GaN$_4$ScY$_2$ [C2/m, #12] by LDA => calculated minimum vertical band gap 1.255 eV
C$_{17}$H$_{10}$N$_5$O$_8$Se$_4$ [P$\bar{1}$, #2] by HSE06+D3(BJ) (remark: doubtful: the cell isn't fully relaxed) => bulk modulus K 14 GPa
La$_2$PdRh$_2$Sn$_3$ [Amm2, #38], (001)-plane biaxial strain: +2%, cell clamped out of plane by SevenNet-l3i5 (machine-learned potential) => ΔE vs. the undeformed cell 9.783 meV atom⁻¹, average in-plane stress (σ$_{xx}$ + σ$_{yy}$)/2 (tensile > 0) 3.130 GPa
Al$_3$In$_2$N$_7$Sc$_2$ [Cm, #8] by r²SCAN (remark: doubtful) => hole effective mass m$_h$* harmonically averaged over directions 1.102 m0
LaRhNiSnSb [P4/nmm], -3% biaxial strain in the (100) plane, other dimensions held by PET-OMat-S (machine-learned potential) => ΔE vs. the undeformed cell 30.80 meV atom⁻¹, average in-plane stress (σ$_{xx}$ + σ$_{yy}$)/2 (tensile > 0) -8.519 GPa
CHf$_2$Sb [P6$_3$/mmc, #194] by GGA-PBEsol => lowest zone-center optical phonon frequency (negative if imaginary) 59.12 1/cm
AsBa$_2$Ge$_2$P$_3$ [C2, #5], +0.8% uniaxial deformation along [001] by HSE => longest P–neighbour distance in the first coordination sphere 2.337 Å, ⟨ε$_⊥$⟩ -0.297 %
Ge$_2$Ir$_2$Y [P4/nmm, #129] by optB86b-vdW (remark: doubtful: it includes the strain energy of another functional's geometry) => formation energy from the elements -0.76 eV/atom